Simulation summary

Q: What does HSE06 on r²SCAN geometries give for an O atom (bonded to 2 Ga and 1 Zn at 1.87 to 1.96 Å) in amorphous InGaZnO4 of low density (5.24 g/cm³) (defect-free, quenched sample 8) (remark: such values missed their lab check; a learned potential made the glass)?
A: The ¹⁷O quadrupolar coupling constant C_Q is 4.59 MHz.